{"formula": "HfO2", "sg": "Pca21", "case": "F on O's site next to F on O's site, charge -1, spin 1/2, on the O site with 3 Hf at a mean 2.10 Å and the O site with 4 Hf at a mean 2.18 Å, about C1 symmetry, nucleus: O with 3 Hf at 2.02 to 2.18 Å, 2.18 Å from the atom with the most spin", "xc": "DD-PBE0 on HSE06 geometries", "remark": "this charge is never the stable one; the electron may be partly the host's own", "isotropic ¹⁷O hyperfine coupling a [MHz]": -13.1, "axial ¹⁷O hyperfine coupling b (A∥ = a + 2b) [MHz]": -3.42, "quadrupole coupling eQVzz/h of ¹⁷O [MHz]": 1.89, "net spin on the atom (in its Voronoi cell) [electrons]": 0.051}
{"formula": "α-aluminium oxide", "case": "Zr–F defect pair (ZrAl–FO), charge +1, spin 1/2, about C1 symmetry, nucleus: O with 4 Al at 1.89 to 2.02 Å, 3.04 Å from the atom with the most spin", "xc": "r2SCAN on HSE06 geometries", "remark": "in a test radical the isotropic part was over 25% off the all-electron value", "isotropic ¹⁷O hyperfine coupling a [MHz]": -14.1, "axial ¹⁷O hyperfine coupling b (A∥ = a + 2b) [MHz]": -1.47}
{"formula": "m-zirconium oxide", "case": "Sc–Al defect pair (ScZr–AlZr), charge -1, spin 1/2, about C1 symmetry, nucleus: O with 1 Al at 1.86 Å and 2 Zr at 2.04 to 2.16 Å, 2.66 Å from the atom with the most spin", "xc": "hybrid DFT (HSE06)", "remark": "this charge is never the stable one", "isotropic ¹⁷O hyperfine coupling a [MHz]": -6.48, "axial ¹⁷O hyperfine coupling b (A∥ = a + 2b) [MHz]": -5.31, "quadrupole coupling eQVzz/h of ¹⁷O [MHz]": -1.03, "field-gradient asymmetry η": 0.33, "net spin on the atom (in its Voronoi cell) [electrons]": 0.029, "net s spin on the atom (in its PAW sphere) [electrons]": 0.001}